Within DFT-HSE06, neutral As_Sb (next to 5 In and 1 Sb) in monoclinic In₃AsSb₂ (space group Cm, No. 8) (24-site supercell, all Δμ = 0 relative to the elemental phases) (remark: doubtful: it includes the strain energy of another functional's geometry) is found to have a defect formation energy of -0.1 eV.